First-principles data

Within r2SCAN+SOC, a (110)-oriented MnP-type platinum silicide surface (4.5 Å film) (remark: doubtful: it includes the strain energy of another functional's geometry) is found to have a specific surface energy of 1.53 J m⁻².

I substituting for Se (site 2 of 3) in Ga8Te4Se3S (P1) (1 in 6) was studied in rVV10, where its a-axis lattice constant equals 4.036 Å, its cell length b equals 6.959 Å, its c lattice constant equals 17.04 Å, its average distance from the impurity site to the 3 nearest atoms equals 2.875 Å and its atomic volume change ΔΩ/Ω_0 equals 2.408 %.

Within DFT (r2SCAN), a substitutional tin impurity at the mercury site (SnHg) in zincblende mercury selenide (1 in 16) is found to have an a-axis lattice constant of 6.215 Å, an average distance from the impurity site to the 4 nearest atoms of 2.820 Å and an atomic volume change ΔΩ/Ω_0 of 1.562 %.

Within hybrid DFT (HSE06), neutral titanium on the aluminum site (TiAl) in Ti₂AlO (P6₃/mmc) (32-atom cell, from the pure elements) (remark: doubtful: it includes the strain energy of another functional's geometry) is found to have a defect formation energy of 0.03 eV.

Within SevenNet-l3i5 (machine-learned potential), Ag₄Al (I4/m) is found to have a bulk modulus B of 91 GPa.

Within DFT-PBEsol, LiAgUF8 (I-4m2) (remark: doubtful: the cell and its end members may not have kept one structure) is found to have an alloy formation enthalpy from the I4/mmm parent compounds Ag₂UF₈ and Li₂UF₈ of 17.85 meV per atom.

Within DFT (LDA), a (001)-oriented CaCoF₄ surface (I4₁/a) (10.9 Å film) is found to have a theoretical VBM–CBM gap of 0.42 eV.

scheelite-type yttrium arsenate (I4₁/a) was studied in hybrid DFT (HSE06), where its m_h* (harmonic average over directions) equals 1.877 m0.

Mn3Cr5Co4Ge4 (P-43m) was studied in PBEsol+DMFT, where its theoretical VBM–CBM gap equals 0.00 eV.

Within hybrid DFT (HSE06), SrPdZn (Pnma) is found to have a volume per atom of 22.8 Å³ per atom.

Within DFT (r2SCAN), HfRhCuZn (F-43m) is found to have a volume per atom of 15.0 Å³ per atom.

Within DFT (LDA), a neutral cadmium monovacancy (VCd) (site 4 of 4) in Cd₄SnS₃Te₂ (Cm) (30-atom cell) is found to have a D(E) averaged from about 0.4 eV below to about 0.4 eV above E_F of 0.247 states/eV per atom.